Simulation summary

Formula	Space group	Case	Method	Remark	Result
isolated Ti⁰–Xe⁰ atom pair	-	state: lowest found, energy reference: free atoms	scalar-relativistic CCSD(T)	not checked against measurements	interatomic potential energy U(r) at r = 1.5 Å 30.52 eV; interatomic potential energy U(r) at r = 1.6 Å 21.48 eV; interatomic potential energy U(r) at r = 1.8 Å 10.77 eV; interatomic potential energy U(r) at r = 2.2 Å 2.842 eV; interatomic potential energy U(r) at r = 2.4 Å 1.544 eV; interatomic potential energy U(r) at r = 2.6 Å 0.913 eV
gas-phase ion-pair formation e⁻ + Sn(NMe2)2 → Sn(NMe2)⁺ + NMe2⁻ + e⁻	-	-	r2SCAN-D4//ωB97X-D3(BJ)	not checked against measurements	thermochemical reaction threshold ΔE(0 K) 8.35 eV
amorphous In-Ga-O with In:Ga = 1:2	-	O atom (neighbours Ga at 1.85 Å (which has 4 O), Ga at 1.90 Å (3 O), Ga at 1.93 Å (4 O); 2.2 Å from the defect) at an O vacancy (charge 0; the missing O was bonded to 4 Ga; nearest metals Ga at 1.8 Å, Ga at 2.1 Å, Ga at 2.3 Å, Ga at 2.3 Å and Ga at 3.2 Å)	r2SCAN ΔSCF	not checked against measurements; a learned potential made the glass	core-electron binding energy shift ΔCEBE of O 1s from the O mean in the defect-free film 0.58 eV
aqueous cleavage of the Si-O bond of Si-OH at a corner of the cage Si4O6, whose other corners bear H (a cluster model of SiO2) by HF with H3O⁺	-	3 extra explicit H2O, [preassociated etchant] = 1 M, associative mechanism	ωB97M-V/SMD//B3LYP-D4	this method missed its lab check; the change with temperature is unreliable	activation free energy at 80 °C (largest rise from the reactants or any earlier minimum) 61.6 kJ/mol; log10 of the reaction rate per bond in 1/s from the Eyring equation at 80 °C with the preassociated etchant complex at 1 M 3.8
MoO2FCl⁻(g) → MoO2F(g) + Cl⁻(g)	-	-	ωB97M-V//ωB97X-D3(BJ)	not checked against measurements	dissociation energy at 0 K 3.07 eV
Rh(CH2CCH2) adsorbate on Si-terminated RhSi(011) with the MnP structure (lattice axes b < a < c)	-	-	r2SCAN+rVV10//rev-vdW-DF2	the same calculation in rev-vdW-DF2 missed its lab check	formation energy relative to Rh(s), CH4(g) and H2(g) 3.32 eV
InGaZnO4	P2/m	Al_Zn–O_i pair, Ga and Zn ordered in rows, charge -1, C1 symmetry, atom: the defect's Al, with 5 O as neighbours	r2SCAN	further local modes may be missing	Einstein wavenumber ν̃_E in the stiffest direction with the remaining atoms held fixed 534 cm⁻¹; single-atom vibrational frequency along the axis of intermediate stiffness with all other atoms frozen 509 cm⁻¹; single-atom vibrational frequency in the softest direction with all other atoms frozen 356 cm⁻¹
regular Ge-O bond near the interface of GeO2 on Ge(001)	-	1.4 Å into the amorphous GeO2 from interface 1, total charge 0, reaction: Ge-O + HF → Ge-F + H-O	r2SCAN+rVV10 + transition-state theory with a kT/h prefactor	one path at one site in one model; may include a change elsewhere in the stack; the bonds that change differ from those named; more than one step, with one saddle converged; the reactants have a lower arrangement; not checked against measurements	log₁₀ of the forward reaction rate (s⁻¹) including zero-point energy at 125 °C 7.3; log₁₀ of the forward reaction rate (s⁻¹) including zero-point energy at 400 °C 9.8
Sc(OH)2(H2O)-OSc(OH)2(H2O) cluster model of Sc2O3 at the second transition state of Sc–O cleavage by HF(aq) with H3O⁺(aq)	-	3 further explicit waters, etchant at 1 mol/L, its parts already together, a path on which the metal first binds the new group; at this point: Sc-O breaks	B3LYP-D4/C-PCM	-	scandium–oxygen separation along the bond to the leaving group 3.339 angstrom; imaginary frequency magnitude 72 cm⁻¹
the gas-phase dissociative electron attachment e⁻ + SiCl3(OiPr) → SiCl2(OiPr)⁻ + Cl	-	-	r2SCAN-D4//ωB97X-D3(BJ)	not checked against measurements	thermochemical reaction threshold ΔE(0 K) 2.35 eV
cubic zinc-blende GaN with 41.7% of the cations substituted by In	-	fully relaxed, single Ga28In20N48 SQS	HSE06 on r2SCAN+rVV10 geometries	not checked against measurements	ΔE_v relative to wurtzite (anion alignment) 0.01 eV; CBM relative to wurtzite CBM (aligned at the anions) -0.17 eV
bare (110) face of RuAl	-	surface Ru atom (bonded to 6 Al and 4 Ru, and to 2 O of the adsorbate; 0.1 Å above the adsorbate-free surface's top heavy atom) beside reacted O3 (split into 3 × O (on Al and Ru)), adsorbed at an areal density of 1.00/nm²	r2SCAN+rVV10	other products may be lower	shortest Ru–Al bond length 2.53 angstrom; longest Ru–Al bond 2.87 angstrom; smallest bond length d(Ru–Ru) 2.88 angstrom; length of the longest ruthenium–ruthenium bond 3.03 angstrom; shortest Ru–O bond length to the adsorbate 2.04 angstrom; maximum Ru–O bond distance to the adsorbate 2.05 angstrom
CuBe	Pm-3m	1/2[1-11](110) slip	RPBE on r2SCAN geometries	not checked against measurements	γ_usf with in-plane atomic positions held fixed and relaxation along the plane normal 672 mJ/m²; generalized stacking fault energy (GSFE) at the end of the slip path, relaxed only normal to the fault plane 289 mJ/m²
Al(C2H5)2Cp adsorbed on Al/Rh-terminated RhAl(110)	-	-	RPBE//rev-vdW-DF2	the same calculation in rev-vdW-DF2 missed its lab check	formation energy (against Al(C2H5)2Cp(g)) -0.46 eV; formation energy relative to Al(s), CH4(g) and H2(g) 9.28 eV
(0001) surface of graphite	-	one impact of a neutral 48 eV Ar atom, incident at 90° to the surface plane, undeflected path 0.08 Å from one C and 1.36 Å from a second, both in the topmost layer, target temperature 0 K, depth increasing inward from the highest host atom	r2SCAN molecular dynamics	one trajectory, not a mean	instantaneous projectile kinetic energy (t = 0.9 fs) 48.03 eV; instantaneous projectile kinetic energy (t = 5.1 fs) 47.78 eV; instantaneous projectile kinetic energy (t = 9.4 fs) 45.63 eV; instantaneous projectile kinetic energy (t = 14 fs) 36.00 eV; instantaneous projectile kinetic energy (t = 18.3 fs) 18.36 eV; instantaneous projectile kinetic energy (t = 20.5 fs) 9.85 eV
diamond cubic Si	Fd-3m	Sb on Si's site next to interstitial C, charge 0, spin 1/2, about Cs symmetry, nucleus: Si with 4 Si at 2.34 to 2.36 Å, 5.69 Å from the atom with the most spin, mean of 2 alike	DD-PBE0 on HSE06 geometries	the isotropic part lacks core polarization	Fermi-contact hyperfine coupling a for silicon-29 -12.6 MHz; axial component b of the ²⁹Si hyperfine tensor (A∥ = a + 2b) -0.96 MHz
the reaction TaBr2* → TaBr* + Br* on N-terminated ε-TaN(10-11)	-	-	harmonic transition-state theory on RPBE//rev-vdW-DF2	-	log10 k_fwd (s⁻¹) at 200 °C 11.5; log10 k_fwd (s⁻¹) at 300 °C 11.7; log10 k_fwd (s⁻¹) at 400 °C 11.8; log10 of the reverse rate coefficient in s⁻¹ per surface site at 300 °C, for unit coverages of the reacting species 8.0
oxidation of the Ge–Si bond in Ge(OSiH3)(SiH3)2-SiH3 (a cluster model of SiGe beneath its native oxide) by HO2⁻ in aqueous solution	-	3 extra explicit H2O, [etchant] = 1 M, multistep oxidation pathway	ωB97M-V/SMD//B3LYP-D4	this method missed its lab check; no saddle was found, so a constrained structure stands in for it	electronic energy of the Ge–O bond-forming first transition state with respect to the separated reactants -32.2 kJ/mol
rutile TiO2 with 1 Mg for Ti and 1 O vacancy in 8 formula units	-	lowest arrangement found, (001) film at -2% biaxial strain, space group Cm, the ideal rutile cell's axes a ≤ b	PBEsol	the same calculation in r2SCAN+rVV10 missed its lab check; the cell is polar, so this may be a frozen ferroelectric's response; r2SCAN+rVV10 missed a lab check of how strain shifts anatase's soft mode; undoped rutile TiO2 comes out much too soft	soft-mode frequency ω_s in the a direction 29 cm⁻¹; soft-mode frequency (E ∥ b) 29 cm⁻¹; soft phonon frequency for polarization along c 91 cm⁻¹; fractional soft-mode contribution to ε_ion along a 0.32; soft-mode share of the b-axis lattice permittivity 0.32; fraction of the c-axis ionic permittivity due to the soft mode 0.15
the gas-phase dissociative ionization e⁻ + GaMe2Br → GaMeBr⁺ + CH3 + 2 e⁻	-	-	B2GP-PLYP-D3(BJ)//ωB97X-D3(BJ)	not checked against measurements	thermochemical reaction threshold ΔE(0 K) 9.94 eV
dissociation of adsorbed SiCl3F into SiCl3* and F* on Si-terminated t-WSi2(112) (tetragonal)	-	-	RPBE//rev-vdW-DF2	a lower path, on which other bonds change too, may exist; only an estimate, as no saddle converged	transition-state level on the energy profile, with the gas-phase reactant as zero 1.36 eV
amorphous SiO2 with 4.1×10¹⁴ OH/cm²	-	reaction O-[C3H9Si]* + WF6 → O-WF5* + [C3H9Si]F at a full inhibitor layer of (dimethylamino)trimethylsilane (bound by SiMe3(NMe2) + H* → SiC3H9* + C2H7N; 2.8 per nm²), less one molecule per cell,, surface cell area 1.45 nm²	ωB97M-V//r2SCAN+rVV10	not checked against measurements; one patch of a glass that a learned potential made; the slab has a lower form	E_TS relative to the separated reactants 1.31 eV; activation barrier from the adsorbed state 1.70 eV; reaction energy from the separated reactants to the adsorbed products -0.71 eV; energy of the separated products relative to the separated reactants -0.14 eV
a single Mo adatom on two layers of pseudomorphic Mo on W(110)	-	-	transition-state theory on PBEsol with r2SCAN+rVV10's prefactor	not checked against measurements; the added element's arrangement is assumed	k_hop per path along the easiest direction (T = 25 °C) 44 s⁻¹; k_hop per path along the easiest direction (T = 100 °C) 6100 s⁻¹; k_hop per path along the easiest direction (T = 250 °C) 1.7e+06 s⁻¹; k_hop per path along the easiest direction (T = 400 °C) 3.9e+07 s⁻¹
gaseous GeH2Br2⁺	-	doublet, cation of: dibromogermane	ωB97X-D3(BJ)	-	Hirshfeld charge q(Ge) 0.50 e; Hirshfeld charge on each H atom 0.03 e; Hirshfeld charge on each Br atom 0.22 e; Ge Hirshfeld spin population 0.01; Hirshfeld spin on each H 0.00; Hirshfeld spin on each Br 0.50
Si dangling bond with two Si and one O back bonds near the Si(001)/Al2O3 interface	-	0.6 Å into the Si from interface 1, the upper (001) face of Si against Al2O3, total charge 0, reaction: Si• + H2O → Si-OH + H	r2SCAN	one path at one site in one model; the released atom ends up bonded, not free; an end point may not be fully relaxed; more than one step, with one saddle converged; not checked against measurements	relative energy of the transition state (zero: separated neutral dangling bond and H2O gas molecule) 0.07 eV
amorphous In-Ga-Zn oxide (In:Ga:Zn = 4:2:3)	-	O atom (bonded to 2 In and 1 Ga; 3.27 Å from the defect) at an O vacancy (charge +2; the missing O was bonded to 2 In and 1 Ga; nearest metals In at 2.3 Å, In at 2.3 Å, Ga at 2.4 Å, Zn at 2.6 Å and Zn at 3.4 Å)	r2SCAN	such values missed their lab check; a learned potential made the glass	¹⁷O quadrupolar coupling constant C_Q 5.49 MHz; EFG tensor asymmetry 0.34
SiH2N(CH3)2* → N(CH3)2* + SiH2* reaction on silicon-terminated PtSi(011) (axes b < a < c)	-	-	rev-vdW-DF2	-	N-Si separation at the saddle point for the dissociating bond 2.56 angstrom; imaginary frequency of the transition state (magnitude, rigid slab) 182 cm⁻¹; net adsorbate charge at the transition state from Bader analysis -0.05 e; ZPE(TS) − ZPE(reactant state) -0.07 eV
Ru(0001), with a quarter layer of O in hcp hollows (2×2)	-	Cl atom (in C2H6ClSi; bonded to Si, and to Ru of the surface) of reacted SiMe2Cl2 (split into C2H6ClSi (on O and Ru) and Cl (on Ru)), coverage 0.99 per nm²	RPBE ΔSCF on r2SCAN+rVV10 geometries	its lab check passed, but had no case like this; other products may be lower	Cl 2p3/2 core-level binding energy relative to E_F (calibrated against one experimental peak) 199.56 eV
CaRh2B2	Fddd	relaxed using the r2SCAN functional, a the shortest axis and c the longest	r2SCAN + SOC	-	G/A (ballistic) across (111) 0.193 ×10¹⁵ S/m²
dissociation of adsorbed SiBrI3 into SiI3* and Br* on Si-terminated NbSi2(10-12)	-	-	r2SCAN+rVV10//rev-vdW-DF2	the same calculation in rev-vdW-DF2 missed its lab check; the path may rise further; it probably has a faster way to split; only an estimate, as no saddle converged; further bonds break past the saddle	E_a from the adsorbed reactant 0.15 eV; transition-state level on the energy profile, with the gas-phase reactant as zero -0.65 eV
BN	F-43m	Ru on B's site, charge +1	HSE06	from a small supercell, whose images affect the defect strongly	on-site IFC of Ru (isotropic) 39.6 eV/Å²
gaseous TiCl3(StBu)	-	name: (tert-butanethiolato)trichlorotitanium	PBE0-D3(BJ)//ωB97X-D3(BJ)	not checked against measurements; the ion is at best metastable	adiabatic ionization energy 8.84 eV